Simulation summary

DFT-HSE06 gives TlCoCl$_{3}$ (P6$_{3}$/mmc, hexagonal) (magnetic ordering: 90° spiral) a magnetic moment of 0.00 Bohr magnetons per atom. DFT-r2SCAN predicts that Ru$_{4}$Co$_{3}$ (I4/mmm, tetragonal) has a magnetic moment of 0.98 Bohr magnetons per atom. DFT-PBEsol gives Ca2RuO4 (Cmce) (at 16 GPa) a magnetic moment of 0.13 Bohr magnetons per atom. optB86b-vdW gives FeNi2Ga (Fm-3m) (spins tetrahedral) a magnetic moment of 0.00 Bohr magnetons per atom. Experimentally, FeNi2Ga (orthorhombic martensite) has a saturation moment per atom of 0.792 μB (5 K). HSE12s gives Mn$_{3}$IrRhSe$_{8}$ (Cm, monoclinic) (under 4 GPa pressure) (remark: not the ground state) a magnetic moment of 0.85 Bohr magnetons per atom. rev-vdW-DF2 gives HfZrVS$_{6}$ (P3m1, trigonal) (under +6.75% shear between [11$\bar{2}$0] and [1$\bar{1}$00]) a magnetic moment of 0.11 Bohr magnetons per atom. DFT-PBEsol predicts that Ba$_{3}$HfMn$_{2}$O$_{9}$ (P$\bar{3}$m1, trigonal) (under +3% shear between [0001] and [11$\bar{2}$0]) has a magnetic moment of 0.00 Bohr magnetons per atom. DFT-r2SCAN predicts that Fe2Ir3 (C2/m) (spins up-up-down) has a magnetic moment of 0.41 Bohr magnetons per atom.